Computed values

At the r2SCAN with independent particles and HSE06's gap, at long wavelengths level, AgPN₂ in I4̄2d shows an IPA birefringence Δn(0) in the static limit of 0.037 and a zero-frequency IPA refractive index n(0) of 2.25. At the r2SCAN+U with independent particles and r2SCAN+U's gap, at long wavelengths level, V₃MoO₆ in R3 shows an IPA birefringence Δn(0) in the static limit of 0.039 and a zero-frequency IPA refractive index n(0) of 2.67. At the r2SCAN+U with independent particles and r2SCAN+U's gap, at long wavelengths level, inverse spinel NiGa₂O₄ in Imma shows an IPA birefringence Δn(0) in the static limit of 0.014 and a zero-frequency IPA refractive index n(0) of 2.01. According to r2SCAN+U with independent particles and r2SCAN+U's gap, at long wavelengths, HfVO₄ in P2/c has an IPA birefringence Δn(0) in the static limit of 0.165 and a zero-frequency IPA refractive index n(0) of 2.45. According to r2SCAN+U with independent particles and r2SCAN+U's gap, at long wavelengths, V₃O₅ in P2/c has an IPA birefringence Δn(0) in the static limit of 0.454 and a zero-frequency IPA refractive index n(0) of 3.11. At the r2SCAN with independent particles and HSE06's gap, at long wavelengths level, SiSe in Pnma shows an IPA birefringence Δn(0) in the static limit of 0.289 and a zero-frequency IPA refractive index n(0) of 3.76. According to r2SCAN with independent particles and HSE06's gap, at long wavelengths, Li₅AsSe₄Br₂ in Amm2 has an IPA birefringence Δn(0) in the static limit of 0.081 and a zero-frequency IPA refractive index n(0) of 2.20. According to r2SCAN with independent particles and HSE06's gap, at long wavelengths, Y₂Hf₂O₅Se₂ in I4/mmm has an IPA birefringence Δn(0) in the static limit of 0.005 and a zero-frequency IPA refractive index n(0) of 2.28.